DFT results

A (100) film of CdHgS2 (about 10 Å thick ({110} on the underlying cubic axes)) was studied in LDA, where its ionization potential (IP) equals 5.77 eV.